Hf3N7RuZr3 in I4mm by DFT-PBE => ΔEf -1.4 eV atom⁻¹
Al2C4Ti3W3 in P-3m1 by r²SCAN+SOC (remark: doubtful: it includes the strain energy of another functional's geometry) => ΔEf -0.6 eV atom⁻¹
Cl2Cu2Mg3O4 in I4/mmm by DFT (LDA) => ΔEf -1.8 eV atom⁻¹
rocksalt SZr by BLYP => ΔEf -1.4 eV atom⁻¹